transition-state theory on rev-vdW-DF2//r2SCAN+rVV10 predicts that the reaction N-H* + WCl5 → N-WCl4* + HCl at a full inhibitor layer of acetic acid (bound by AcOH + NH2* → C2H3O2* + NH3; 4.3 per nm²) on amorphous Si3N4 with 4.3 NH2 and 4.3 NH per nm² (1.16 nm² cell, gas at 10 Pa) (remark: not checked against measurements; its edge-sharing tetrahedra may be unusually reactive; one patch of a glass that a learned potential made; the slab has a lower form; with estimated vibrations) has a log10 of the rate constant of the reaction from the adsorbed state in s⁻¹ (400 °C) of -1.4.

transition-state theory on HSE06-D3(BJ)//r2SCAN+rVV10 predicts that the reaction Ru(PhEt)(Et-chd·H)* + H2 → Ru(Et-chd·H)(H2)* + PhEt on O-Ru(PhEt)(Et-chd·H)* on a-SiO2 (4.1 OH per nm²), formed by reaction of Ru(PhEt)(Et-chd) with O-H* (1.45 nm² surface unit cell, gas-phase pressure of 10 Pa) (remark: not checked against measurements; a lower path may exist; from a constrained structure, not a true saddle; one patch of a glass that a learned potential made; the precursor's own reaction is doubtful; the slab has a lower form; with estimated vibrations) has a log10 of the rate constant of the reaction from the adsorbed state in s⁻¹ (250 °C) of -6.8.

transition-state theory on optB88-vdW//r2SCAN+rVV10 gives the reaction O-H* + Hf(MeCp)2Me(OMe) → O-Hf(MeCp)2(OMe)* + CH4 (Hf(MeCp)2Me(OMe) = methoxo(methyl)bis(methylcyclopentadienyl)hafnium) at a full inhibitor layer of trimethoxy(propyl)silane (bound by Si(nPr)(OMe)3 + H* → SiC5H13O2* + CH4O; 2.5 per nm²), less one molecule per cell, on OH-terminated amorphous HfO2 (6.7 OH nm⁻²) (1.19 nm² surface unit cell, gas-phase pressure of 10 Pa) (remark: not checked against measurements; a spectator ligand has slipped on or left its metal; one patch of a glass that a learned potential made; with estimated vibrations) a log10 of the rate constant of the reaction from the adsorbed state in s⁻¹ (250 °C) of -7.5.

transition-state theory on rev-vdW-DF2//r2SCAN+rVV10 gives the reaction [C2H5S]* + Mo(CO)6 → [C2H5S]Mo(CO)5* + CO at a full inhibitor layer of ethanethiol (bound by EtSH → C2H5S* + ½ H2; 6.1 per nm²) on bare (110) face of tungsten (1.48 nm² surface unit cell, gas-phase pressure of 10 Pa) (remark: not checked against measurements; from a constrained structure, not a true saddle; with estimated vibrations) a log10 of the rate constant of the reaction from the adsorbed state in s⁻¹ (250 °C) of -34.3.

transition-state theory on rev-vdW-DF2//r2SCAN+rVV10 gives the reaction Ru(EtCp)(NC4H4) → Ru(EtCp)* + NC4H4* (Ru(EtCp)(NC4H4) = (ethylcyclopentadienyl)(pyrrolyl)ruthenium) at a full inhibitor layer of butanethiol (bound by BuSH → C4H9S* + ½ H2; 5.7 per nm²), less one molecule per cell, on bare (0001) face of ruthenium (1.57 nm² surface unit cell, gas-phase pressure of 10 Pa) (remark: not checked against measurements; an unconfirmed saddle; the inhibitors move aside, over an unknown barrier; the top may be a constrained point on the way into the layer; with estimated vibrations) a log10 of the rate constant of the reaction from the adsorbed state in s⁻¹ (250 °C) of -13.6.

transition-state theory on optB88-vdW//r2SCAN+rVV10 gives the reaction [C2H3O2]* + Ru(tmm)(CO)3 → [C2H3O2]Ru(tmm)(CO)2* + CO (Ru(tmm)(CO)3 = tricarbonyl(trimethylenemethane)ruthenium) at a full inhibitor layer of acetic acid (bound by AcOH → C2H3O2* + ½ H2; 5.6 per nm²) on clean TiN(100) (1.78 nm² surface unit cell, gas-phase pressure of 10 Pa) (remark: not checked against measurements; from a constrained structure, not a true saddle; with estimated vibrations) a log10 of the rate constant of the reaction from the adsorbed state in s⁻¹ (250 °C) of -28.1.

transition-state theory on rev-vdW-DF2//r2SCAN+rVV10 predicts that the reaction MoO2Cl2 → MoO2Cl* + Cl* at a full inhibitor layer of phenol (bound by phenol → C6H5O* + ½ H2; 2.6 per nm²) on bare (110) face of molybdenum (1.54 nm² surface unit cell, gas-phase pressure of 10 Pa) (remark: not checked against measurements; from a constrained structure, not a true saddle; with estimated vibrations) has a log10 of the rate constant of the reaction from the adsorbed state in s⁻¹ (400 °C) of 6.0.

transition-state theory on HSE06-D3(BJ)//r2SCAN+rVV10 predicts that the reaction [C11H19O2]* + Mo(CO)6 → [C11H19O2]Mo(CO)5* + CO at a full inhibitor layer of 2,2,6,6-tetramethyl-3,5-heptanedione (enol) (bound by Hthd + OH* → C11H19O2* + H2O; 1.8 per nm²), less one molecule per cell, on OH-terminated amorphous Al2O3 (7.2 OH nm⁻²) (1.11 nm² surface unit cell, gas-phase pressure of 10 Pa) (remark: not checked against measurements; one patch of a glass that a learned potential made; the slab has a lower form; with estimated vibrations) has a log10 of the rate constant of the reaction from the adsorbed state in s⁻¹ (250 °C) of -6.0.

transition-state theory on rev-vdW-DF2//r2SCAN+rVV10 predicts that the reaction [C5H7O2]* + MoO2Cl2 → Cl* + [C5H7O2]MoO2Cl* at a full inhibitor layer of acetylacetone (enol) (bound by Hacac + OH* → C5H7O2* + H2O; 2.0 per nm²), less one molecule per cell, on OH-terminated amorphous TiO2 (4.1 OH nm⁻²) (1.46 nm² surface unit cell, gas-phase pressure of 10 Pa) (remark: not checked against measurements; one patch of a glass that a learned potential made; with estimated vibrations) has a log10 of the rate constant of the reaction from the adsorbed state in s⁻¹ (400 °C) of 4.5.

transition-state theory on rev-vdW-DF2//r2SCAN+rVV10 gives the reaction SiH3Cl → SiH3* + Cl* (opening one of the surface's Si-Si bonds) on Si(100)-(2×1) with two Cl per dimer, one on each dimer atom (1.18 nm² surface unit cell, gas-phase pressure of 10 Pa) (remark: this method missed its lab check on sticking probabilities; with estimated vibrations) a log10 of the rate constant of the reaction from the adsorbed state in s⁻¹ (250 °C) of -15.4.

transition-state theory on optB88-vdW//r2SCAN+rVV10 gives the reaction PCl3 → PCl2* + Cl* (opening one of the surface's Si-Ge bonds) on Si0.5Ge0.5(100)-(2×1), with one H on each dimer atom (1.22 nm² cell, gas at 10 Pa) (remark: r2SCAN+rVV10 missed its lab check on sticking probabilities; a lower path may exist; one random arrangement of the alloy; with estimated vibrations) a log10 of the rate constant of the reaction from the adsorbed state in s⁻¹ (250 °C) of -1.0.